DFT results

Q: What does HSE06 hybrid DFT give for a V_O–2H complex near the a-Al2O3/β-Ga2O3(-201) interface (a-Al2O3 side of interface 1, d = 3.1 Å) (remark: one site in one model; its depth differs with its charge; this method missed its lab check)?
A: The a_iso (1H, atom with the most spin, q = +3) is 706.9 MHz.